Calculations on Sn₄ZnNa₂Ge [Cc] (temperature: 300) with DFT (r2SCAN) yield a lattice contribution to the thermal conductivity at 300 K, maximized over direction (Boltzmann equation, r2SCAN functional) of 1.05 W/mK, a κL (avg., isotopically pure, 300 K, r2SCAN-BTE) of 0.99 W/mK, a τ_4ph⁻¹/τ_tot⁻¹ for heat-carrying modes (r2SCAN-BTE, T = 300 K) of 15.0 %, a mean free path above which phonons carry half of the heat at 300 K (Boltzmann transport, r²SCAN) of 38.7 nm, a r2SCAN-BTE κl ∥ a at 300 K of 1.05 W/mK and a b-axis κl at T = 300 K obtained by solving the BTE with the r²SCAN functional of 0.98 W/mK.
Calculations on Ti₄SiAs₃ [P6̄m2] with DFT (r2SCAN) yield a volume of 17.2 A^3/atom.
With DFT (r2SCAN), we obtain for the (112̄3) facet of BeYB [P6̄m2] a work function of 2.59 eV.
Calculations on MoWO₂S₂ [Pmc2₁] (temperature: 300) with r²SCAN+rVV10 yield a lattice contribution to the thermal conductivity at 300 K, maximized over direction (Boltzmann equation, r2SCAN functional) of 109.93 W/mK, a κL (avg., isotopically pure, 300 K, r2SCAN-BTE) of 67.01 W/mK, a τ_4ph⁻¹/τ_tot⁻¹ for heat-carrying modes (r2SCAN-BTE, T = 300 K) of 1.0 %, a mean free path above which phonons carry half of the heat at 300 K (Boltzmann transport, r²SCAN) of 198.2 nm, a r2SCAN-BTE κl ∥ a at 300 K of 109.93 W/mK and a b-axis κl at T = 300 K obtained by solving the BTE with the r²SCAN functional of 73.87 W/mK.
Calculations on hexagonal GeSb₂Te₄ (temperature: 600, bands: hse06, carriers: holes, doping: 19) with perturbation theory (r²SCAN) yield an optical dielectric constant (AMSET input) of 42.8.
With DFT (r2SCAN), we obtain for IrLaTe [F4̄3m] a formation energy from the elements of -0.96 eV atom⁻¹.
With Meep, on r²SCAN, we obtain for Heusler GaTaCo₂ a contrast for dense lines and spaces on the mask of 92.9 % and a reticle-induced offset in best focus between two pitches of 8.6 nm.
Calculations on the (101̄0) facet of WP [P6̄m2] with DFT (r2SCAN) yield a surface energy per unit area of 2.25 J m-2.